With r²SCAN, we obtain for Sn(PO4)F in Pnma an elastic stiffness constant C11 of 178 GPa, an elastic stiffness constant C12 of 27.8 GPa, an elastic stiffness constant C13 of 22.9 GPa, an elastic stiffness constant C22 of 346 GPa, an elastic stiffness constant C23 of 31.9 GPa and an elastic stiffness constant C33 of 56.3 GPa. With r²SCAN, we obtain for Au6Zn12Sn intermetallic in R-3m a ħω_p (intraband, unscreened) of 5.37 eV, a minimum Drude plasma frequency over polarization directions of 5.09 eV, an energy of the lowest-lying plasmon of 10.57 eV, a negative of the ratio of the real to the imaginary part of the permittivity at 633 nm of 1.0, an absorptance averaged over the solar spectrum in the opaque limit of 20 % and a daylight transmission at 10 nm thickness of 16 %. Calculations on the Mössbauer hyperfine parameters of 119Sn in In7Sn2 intermetallic in P-31m with r²SCAN yield a Sn IS vs. CaSnO3 or SnO2 of 2.90 mm/s and a quadrupole splitting ΔE_Q of Sn of 0.10 mm/s. Calculations on Fe5B3 in I4/mcm with r²SCAN yield an atomic volume of 9.0 Å³/atom. With r²SCAN, we obtain for LiIn5O8 in F-43m an E_form of -1.82 eV per atom. Calculations on ScRu2Ga2 intermetallic in P4/mbm with r²SCAN yield a reflectivity (450 nm) of 43 %, a reflectivity (550 nm) of 58 %, a reflectivity (633 nm) of 58 % and a reflectivity (650 nm) of 58 %. Calculations on LiSrCoF6 (lithium strontium cobalt fluoride) in P2_1/c with HSE06 yield a theoretical E_gap of 4.32 eV. With r²SCAN+U, we obtain for Eu2MnSbO7 in Imma a density of states at the Fermi level with spin-orbit coupling of 0.47 per eV per atom. Calculations on K3MoF8 (potassium molybdenum fluoride) in C2/c with HSE06 yield a theoretical minimum direct energy gap of 3.95 eV. Calculations on La2Te4SO14 in P-1 with r²SCAN yield a mean atoms-in-molecules (AIM) charge on La of 2.29 e, a mean atoms-in-molecules (AIM) charge on Te of 2.41 e, a mean atoms-in-molecules (AIM) charge on S of 4.07 e and a mean atoms-in-molecules (AIM) charge on O of -1.31 e. In experiments on Eu2O2S (P-3m1), the density is 7.04 g/cm³ (hexagonal). Calculations on Eu2O2S in P-3m1 with r²SCAN yield a shear modulus of 56.3 GPa, a Young's modulus E of 143 GPa, a Poisson ratio of 0.27, a volumetric mass density of 6.95 g/cm³, a bulk modulus of 103 GPa and an A_U of 0.12. With r²SCAN, we obtain for MnGeOSe in P2_1/c an energy above the convex hull of 176 meV per atom, a cohesive energy of 4.10 eV per atom and a volumetric mass density of 4.87 g/cm³. With r²SCAN+rVV10, we obtain for RbKHgO in Imm2 a m_h* along a of 0.53 mₑ and a m_h* along b of 1.9 mₑ. Calculations on C28H29ClCuN3O4 in P1 with r²SCAN+rVV10 yield an electron mass 2° off the [1−10] direction of 2.2 mₑ and an electron mass 11° off the [110] direction of 24 mₑ. With r²SCAN, we obtain for LaZrAs2 in R-3m an atomic volume of 24.3 Å³/atom. Calculations on Sc2Ir5GeSi2 in P4/mbm with r²SCAN yield a ρλ along the worst axis of 61.9 ×10⁻¹⁶ Ω m². Calculations on NiCrO4·H2O in C2/c with r²SCAN+U yield a mean atoms-in-molecules (AIM) charge on Ni of 1.44 e, a mean atoms-in-molecules (AIM) charge on Cr of 2.22 e, a mean atoms-in-molecules (AIM) charge on O of -0.99 e and a mean atoms-in-molecules (AIM) charge on H of 0.65 e. With r²SCAN, we obtain for Pt2MnAl intermetallic in P4/mmm a ρλ along the worst axis of 38.8 ×10⁻¹⁶ Ω m². With r²SCAN, we obtain for Sc3Zn intermetallic in Immm an ε″ (interband, 0.5 eV) of 65, an ε″ (interband, 0.75 eV) of 38, an ε″ (interband, 1 eV) of 30, an ε″ (interband, 1.25 eV) of 19, an ε″ (interband, 1.5 eV) of 17 and an ε″ (interband, 2 eV) of 16. With r²SCAN+rVV10, we obtain for CsPuGeSe4 in P-1 a main component V_zz of the EFG tensor at Cs of 5.46 ×10²¹ V/m², an EFG asymmetry parameter η at the Cs site of 0.13, a Cs NQCC (absolute value) of 0.453 MHz, a highest-frequency Cs NQR line of 0.097 MHz, a main component V_zz of the EFG tensor at Ge of -2.27 ×10²¹ V/m² and an EFG asymmetry parameter η at the Ge site of 0.47. Calculations on YbMg2 intermetallic in P6_3/mmc with r²SCAN (remark: metallic, and in good metals electrons carry most of the heat) yield an electronic thermal conductivity LσT at room temperature (Wiedemann–Franz) of 57 W m-1 K-1, a Pugh's ratio B/G of 1.47, a longitudinal acoustic velocity of 3.78 km s⁻¹, a transverse sound velocity of 2.26 km s⁻¹, a Debye sound velocity v_D of 2.50 km s⁻¹, a Debye characteristic temperature of 249 K and a κ_L,min of 0.52 W m-1 K-1. Calculations on ZrPdAs2 in P4/nmm with r²SCAN yield a shortest Pd–As bond length of 2.59 Å, a nearest-neighbour spacing d(As–As) of 2.74 Å and a shortest Zr–As bond length of 2.87 Å. Calculations on ScPtGa4 intermetallic in Cmcm with r²SCAN yield an elastic stiffness constant C44 of 40.3 GPa, an elastic stiffness constant C55 of 52.0 GPa and an elastic stiffness constant C66 of 30.7 GPa. Calculations on Ba3Cu2As4 in C2/m with r²SCAN+rVV10 yield a shear modulus of 29.5 GPa, a Young's modulus E of 74.4 GPa, a Poisson ratio of 0.26, a volumetric mass density of 5.90 g/cm³, a bulk modulus of 50.3 GPa and an A_U of 0.30. Calculations on Na2LiAgSe2 (sodium lithium silver selenide) in Ibam with r²SCAN yield an electron effective mass along c of 0.20 mₑ, an effective mass of electrons along the crystallographic a axis of 0.22 mₑ and an effective electron mass in the b direction of 0.25 mₑ. With r²SCAN+rVV10, we obtain for NpH2F4 in P2/m an energy above the convex hull of 113 meV per atom, a cohesive energy of 4.66 eV per atom, a volumetric mass density of 4.96 g/cm³ and a formation enthalpy with spin-orbit coupling of -2.778 eV per atom. Calculations on MgCd3O4 in Pmmm with r²SCAN yield a m_h* along b of 0.49 mₑ, a m_h* along a of 1.4 mₑ and a c-axis hole mass m_h,c of 1.6 mₑ. With r²SCAN, we obtain for FeCuAl2 intermetallic in Fm-3m a small-sphere absorption in water over the 400–700 nm range of 16 μm²/μm³ and a small-sphere absorption in water over the 700–1350 nm range of 4.9 μm²/μm³. Calculations on Mg2MnTe3 (magnesium manganese telluride) in Cc with r²SCAN+rVV10 yield an atomic volume of 32.6 Å³/atom. Calculations on Ba4La3F17 (barium lanthanum fluoride) in P1 with r²SCAN + spin-orbit coupling yield a r2SCAN band gap with spin-orbit coupling of 6.54 eV. With r²SCAN, we obtain for TiCoIrGe (titanium cobalt iridium germanide) in I-4m2 an ε″ (interband, 0.5 eV) of 44, an ε″ (interband, 0.75 eV) of 27, an ε″ (interband, 1 eV) of 27, an ε″ (interband, 1.25 eV) of 32, an ε″ (interband, 1.5 eV) of 28 and an ε″ (interband, 2 eV) of 29. Calculations on BaNiCrS3 (barium nickel chromium sulfide) in Cmcm with r²SCAN yield an average volume of barium atoms by Bader partitioning of 24.9 Å³, an average volume of nickel atoms by Bader partitioning of 11.5 Å³, an average volume of chromium atoms by Bader partitioning of 10.5 Å³ and an average volume of sulfur atoms by Bader partitioning of 24.3 Å³.